compound & symmetry & system & method & remark & result \\
\hline
InGaMgO₄ & R3m, No. 160 & (0001) biaxial strain, ε = +0.8% & optB88-vdW & doubtful & direction-averaged hole mass m_h (harmonic mean) 2.709 m₀ \\
C6H2F4O2 & P21/c & - & MS1 & doubtful & direction-averaged hole mass m_h (harmonic mean) 7.968 m₀ \\
In₂AlTeSe₂ & Cm, No. 8 & (001) biaxial strain, ε = -1% & rev-vdW-DF2 & - & direction-averaged hole mass m_h (harmonic mean) 0.210 m₀; total energy per atom referenced to zero strain 1.491 meV per atom; mean biaxial stress (tension positive) -0.786 GPa \\
Ga2SiSe & Aem2 & - & MS2 & - & direction-averaged hole mass m_h (harmonic mean) 0.328 m₀ \\
strontium tin oxide & Imma, No. 74 & (100) biaxial strain, ε = -2% & LMBJ & - & direction-averaged hole mass m_h (harmonic mean) 1.868 m₀ \\
K₂SnBrI₃ & I4mm, No. 107 & - & GGA-PBEsol & - & direction-averaged hole mass m_h (harmonic mean) 0.112 m₀ \\
C₃₂H₂₂O₂ & P2₁/c, No. 14 & - & SCC-DFTB+LJ (tight binding) & doubtful & direction-averaged hole mass m_h (harmonic mean) 7.220 m₀ \\
Se2S & P1 & -1.2% biaxial strain in the (001) plane & DFT-LDA & doubtful & direction-averaged hole mass m_h (harmonic mean) 1.217 m₀ \\